Compound & Symmetry & Case & Functional & Theoretical surface gap [eV] \\
\hline
α-P3N5 & C2/c & (100) surface, ending in PN2 over PN, PN2 and N & DFT (r2SCAN) & 3.38 \\